First-principles data

V(N(CH₃)₂)4 + CH₃ → V(CH₃NCH₂)(N(CH₃)₂)3 + CH₄ (gas-phase abstraction)
functional: transition-state theory with Eckart tunneling on ωB97M-V//ωB97X-D3(BJ)
remark: not checked against measurements
log10 of the rate constant in cm³ molecule⁻¹ s⁻¹ (100 °C, high-pressure limit): -16.8
log10 of the rate constant in cm³ molecule⁻¹ s⁻¹ (200 °C, high-pressure limit): -16.0
log10 of the rate constant in cm³ molecule⁻¹ s⁻¹ (300 °C, high-pressure limit): -15.4
log10 of the rate constant in cm³ molecule⁻¹ s⁻¹ (400 °C, high-pressure limit): -15.0

α-cristobalite SiO2(101) with 4.9 single silanols per nm², band of the Si-O stretch of OH bonded to Si (mixed with the motion of the slab's own bonds; one mode per cell) at the reacting site before the step O-HfCl3* + H2S → O-HfCl2(SH)* + HCl (earlier: HfCl4 binds at O-H and loses Cl as HCl), 1.6 nm² cell
functional: PBEsol
remark: not checked against measurements; rough, from few k-points
infrared intensity (per cell, summed over both in-plane directions): 37 km/mol

one Sr interstitial in porous carbon-doped oxide (SiCOH) with a methyl-to-Si ratio of 2/3, mean over cells' lowest sites
functional: r2SCAN+rVV10 on r2SCAN geometries
remark: not checked against measurements; the glass is a bond-switching model
transition level above valence band (+2/0): 3.74 eV

H at an interstitial site in amorphous In-Hf oxide (In:Hf = 5:1 at. ratio), 155-atom sample no. 1, Fermi level at the conduction band minimum, against ½H2
functional: HSE06
remark: a learned potential made the glass; not checked against measurements
formation energy at the most stable site (charge +1): -1.14 eV
formation energy at the most stable site (charge -1, counting only the hydride at -1): 1.01 eV
formation energy at the most stable site (charge -1, as a hydroxyl beside two trapped electrons): 0.19 eV

amorphous ternary oxide containing indium and zinc in a mole ratio of 5 to 1, In atom (neighbours O at 2.07, 2.14, 2.17, 2.22 and 2.34 Å; H at 1.82 Å; nearest metal In at 3.17 Å; 1.82 Å from the defect) at interstitial H (charge -1; as H on metal; nearest metals In at 1.8 Å, In at 1.9 Å, Zn at 2.2 Å, Zn at 3.5 Å and In at 3.5 Å)
functional: HSE06 on r2SCAN geometries
remark: such values missed their lab check, which had only other elements; a learned potential made the glass; usually not the lowest form at this charge
quadrupole coupling C_Q of ¹¹⁵In: 150 MHz
field-gradient asymmetry η: 0.53

perovskite CaTiO₃ with 1 Ti replaced by Ce in a supercell of 8 formula units, stress-free, space group P1, pseudocubic axes a ≤ b ≤ c
functional: PBEsol
remark: not checked against measurements; the cell is polar, so this may be a frozen ferroelectric's response; includes local shifts around the defects
ionic polarization from formal charges: 14.2 μC/cm²

GaMe3 adsorbed on fluorinated rutile GeO2(110), with 5.6 terminal F and 5.6 bridging F per nm², coverage 0.93 per nm², intact
functional: rev-vdW-DF2//r2SCAN+rVV10
remark: not checked against measurements; the gap nearly closes, so it's sensitive to the cell and method; depends on the slab's thickness
adsorption energy (negative if bound): -0.65 eV

4H-SiC (P63mc), Nb on Si's site, 4H polytype, charge 0, spin 1/2, on the quasi-cubic site of Si, about C1 symmetry, nucleus: Si with 4 C at 1.85 to 1.89 Å, 3.11 Å from the atom with the most spin
functional: r2SCAN on HSE06 geometries
remark: not fully relaxed; the isotropic part lacks core polarization
isotropic ²⁹Si hyperfine coupling a: -51.8 MHz
axial ²⁹Si hyperfine coupling b (A∥ = a + 2b): -2.10 MHz

m-hafnium oxide, Cu–Sc complex (Cuᵢ–Sc_{Hf}), charge -1, spin 1/2, about C1 symmetry, nucleus: Cu with 3 O at 1.94 to 2.27 Å, 1 Sc at 2.58 Å and 3 Hf at 2.58 to 2.75 Å, part of the defect and with the most spin
functional: HSE06
remark: transition-metal guests' couplings missed their lab check; this charge is never the stable one
principal ⁶³Cu hyperfine value (smallest in size): 1871 MHz
principal ⁶³Cu hyperfine value (middle in size): 1917 MHz
principal ⁶³Cu hyperfine value (largest in size): 2030 MHz
core-polarization part of the isotropic ⁶³Cu hyperfine coupling: 7.92 MHz

α-Al2O3 (R-3c), Mg on Al's site next to interstitial Cu, charge +1, spin 1/2, about C1 symmetry, nucleus: O with 3 Al at 1.87 to 2.08 Å, 1 Cu at 1.94 Å and 1 Mg at 2.08 Å, 1.94 Å from the atom with the most spin
functional: HSE06
principal ¹⁷O hyperfine value (smallest in size): -19.3 MHz
principal ¹⁷O hyperfine value (middle in size): -19.3 MHz
principal ¹⁷O hyperfine value (largest in size): -64.7 MHz
core-polarization part of the isotropic ¹⁷O hyperfine coupling: 11.6 MHz

bare Ge(001)-2×1, band of the antisymmetric P-H stretch of PH2 bonded to Ge (one mode per cell) at the reacting site after the step PH3(g) → PH2* + H* (at the two atoms of one dimer (bare Ge and bare Ge)), 2.6 nm² cell
functional: rev-vdW-DF2
remark: the product may have lower forms
harmonic wavenumber: 2265 cm-1

AlN(101̄0) with coadsorbed NH₂ and H, one on each first-layer Al and N atom, respectively, N atom (in CH6AlN2; bonded to 2 H and N; accepting an H bond from N) of the adsorbed product of the step N-AlMe2* + N2H4 → N-AlMe(NHNH2)* + CH4 (earlier: AlMe3 monomer binds at N-H and loses Me as CH4), coverage 1.08 per nm²
functional: r2SCAN on r2SCAN+rVV10 geometries
remark: the product may have lower forms
Bader charge of N (ground state): -0.81 e
Bader charge of N (with the core hole, counting its charge): -0.92 e
adsorbate's gain of Bader electrons with the core hole (which overstates the charge transfer): 0.14